Simulation summary

We ran PBEsol on HSE06 geometries on Si on N's site next to a vacancy of N in beta-Si3N4 (space group P63/m) (charge +1, spin 1/2, on the N site with 3 Si at a mean 1.73 Å and the N site with 3 Si at a mean 1.74 Å, about C1 symmetry, nucleus: N with 3 Si at 1.74 to 1.79 Å, 4.32 Å from the atom with the most spin) and found that its isotropic ¹⁴N hyperfine coupling a is 20.1 MHz, its axial ¹⁴N hyperfine coupling b (A∥ = a + 2b) is 2.05 MHz, its quadrupole coupling eQVzz/h of ¹⁴N is -2.19 MHz and its net spin on the atom (in its Voronoi cell) is 0.043 electrons.